Calculated properties

crystal, symmetry, case, functional, result
Ir2CuO6 (iridium copper oxide), "P4_2/mnm, no. 136", "fluorine incorporated on the oxygen sublattice (F_O) (site 1 of 2), substitution level 1/24", r²SCAN, average DOS within approximately ±0.4 eV of the Fermi level 0.666 states/eV per atom
intermetallic FePd8, "I4/mmm, no. 139", -, r²SCAN, average DOS within approximately ±0.2 eV of the Fermi level 0.785 states/eV per atom; DOS spin polarization near E_F -49.90 %; largest local magnetic moment (spin contribution) 3.616 Bohr magnetons
CrFeSb4, P2/m, "(110) surface, 11.1 Å film", HSE12s, work function φ 4.59 eV
PbN3Br, "Pnma, no. 62", -, PET-MAD-S 1.6 (machine-learned potential), minimum optical phonon frequency ω_min at the Γ point (imaginary modes negative) 19.50 cm-1